DFT results

At the r2SCAN level, orthorhombic AuSrP in Cmc2_1 shows a transverse elastic wave velocity in the polycrystal of 1.795 km s⁻¹ and a θ_D from elastic constants of 203.8 K. According to PET-MAD-S 1.6 (machine-learned potential), Ba8Mg2InSn in I4/mmm has a transverse elastic wave velocity in the polycrystal of 1.413 km s⁻¹ and a θ_D from elastic constants of 127.8 K. According to PBEsol, monoclinic GaInRb2As2O in Cm has a transverse elastic wave velocity in the polycrystal of 2.006 km s⁻¹ and a θ_D from elastic constants of 224.6 K. At the PBEsol level, monoclinic GaBiO3 in P2_1/c shows a transverse elastic wave velocity in the polycrystal of 2.010 km s⁻¹ and a θ_D from elastic constants of 275.2 K. According to MACE-MPA-0 (machine-learned potential), monoclinic Hf5TeSe7 in Cm has a transverse elastic wave velocity in the polycrystal of 1.991 km s⁻¹ and a θ_D from elastic constants of 227.2 K. At the PBEsol level, monoclinic In2GeTe6 in C2/c shows a transverse elastic wave velocity in the polycrystal of 1.221 km s⁻¹ and a θ_D from elastic constants of 120.5 K. At the PET-OMAD-S (machine-learned potential) level, orthorhombic AlTi3Rh6Ir6 in Fmm2 shows a transverse elastic wave velocity in the polycrystal of 3.163 km s⁻¹ and a θ_D from elastic constants of 436.6 K. At the PET-OMat-S (machine-learned potential) level, orthorhombic Fe4Ti3ZrH4 in Fmm2 shows a transverse elastic wave velocity in the polycrystal of 3.123 km s⁻¹ and a θ_D from elastic constants of 484.5 K.